| compound | symmetry | system | functional | remark | result |
|---|---|---|---|---|---|
| Fe5Ga | Cmmm | (100) face, 7.8 Å thick film | HSE06 hybrid DFT | - | WF 4.54 eV |
| FeCo4Al3 | P4/mmm | (110) face, 4.0 Å thick film | r2SCAN meta-GGA | doubtful | WF 4.54 eV |
| Sn2SiGe3 | I-4m2 | Ge_Sn^{0}, 30-atom cell, chemical potentials of the pure elements | HSE06 hybrid DFT | doubtful: it includes the strain energy of another functional's geometry | ΔE_f -0.07 eV |
| HfZr3O | R-3m | - | DFT (PBEsol) | - | electronic density of states near the Fermi level (within about 0.4 eV) 0.822 states/eV per atom |
| Ba3Si2As4 | C2/c | (001) face, 6.5 Å thick film | HSE06 hybrid DFT | - | mean nearest-neighbor separation 2.627 Å; slab thickness between the outermost nuclei 3.526 Å; min. internuclear distance 2.283 Å |
| Rh2O3(II)-type alumina | - | Pd_Al, 1 in every 16 substituted | r2SCAN+D3(BJ) | doubtful: it includes the strain energy of another functional's geometry | ΔE_sub 8.09 eV |
| HfZrCN | P3m1 | - | PET-OMat-S (machine-learned potential) | - | modulus of rigidity (Hill average) 138.5 GPa; Hill-averaged Young's modulus 345.9 GPa; C11 430.9 GPa; C12 134.5 GPa; C13 120.3 GPa; C33 450.6 GPa |
| Ba3IrO6 | C2/m | (010) face, 12.0 Å thick film | HSE06 hybrid DFT | not the ground state; doubtful: it includes the strain energy of another functional's geometry | surface formation energy 0.69 J m-2 |
| Ti4ZnAl11 | P4mm | vanadium at the Ti position (site 1 of 4), 25% V-doped | optB86b-vdW | - | electronic density of states near the Fermi level (within about 0.4 eV) 0.407 states/eV per atom |
| RbLiSnCl6 | P312 | (11-20) surface, 9.7 Å film | HSE06 hybrid DFT | - | CBM depth below vacuum 4.75 eV |
| Ni5Cu3In4 | P2/m | V_Cu^{0} (next to 2 Cu, 4 In and 6 Ni), supercell of 24 atoms | DFT-LDA | - | electronic density of states near the Fermi level (within about 0.4 eV) 0.536 states/eV per atom |
| Rh4CuZnGa2 | P4/mmm | Pt_Cu, 1 in every 4 substituted | HSE06 hybrid DFT | - | ΔE_sub 0.64 eV |